| formula | space group | system | method | remark | result |
|---|---|---|---|---|---|
| BP | F4̄3m | Mn_B at the B core of the 30° Shockley partial dislocation, Burgers vector 1/6⟨112⟩, line along ⟨110⟩, glide plane (111), core structure: glide set, with its core atoms paired along the line, one defect per 12.8 Å of line | DFT-r2SCAN | - | nearest-neighbor distance of Mn at the dislocation core, charge state 0 2.10 Å; Löwdin charge on Mn at the dislocation core in charge state 0 0.94 e; Hirshfeld-projected atomic moment of manganese at the dislocation core for defect charge 0 3.47 Bohr magnetons; lowest-energy site to core center distance (q = 0) 2.3 Å; Voronoi excess volume, before segregation, of its most favourable core site at charge 0 3.5 % |
| Si₂CN₄ | Aea2 | In on the C site (In_C) | r2SCAN with HSE06 band edges + a polaron self-interaction correction | the host's gap may be too narrow; this method missed its lab check | (0/-1) charge transition level above the VBM 1.95 eV; (0/-1) charge transition level below the CBM 3.82 eV |
| CoSi | P213 | interstitial Br, most stable site, Br next to 3 Co and 3 Si, host Co displaced off the lattice sites, Br taken from Br2 gas | PBEsol on rescaled r2SCAN geometries | not checked against measurements; the small cell strains the interstitial, raising its energy | E_sol (no ZPE) 10.23 eV; solution energy with zero-point vibrational energy (ZPVE) evaluated at the r2SCAN level 10.27 eV |
| the gas-phase dissociative ionization e⁻ + MnCp(CO)(NCMe) → Mn(CO)(NCMe) + Cp⁺ + 2 e⁻ | - | NCMe: acetonitrile | B2GP-PLYP-D3(BJ)//ωB97X-D3(BJ) | not checked against measurements; a ground state's spin is unsure; spin-contaminated | reaction threshold energy from thermochemistry at 0 K 11.49 eV |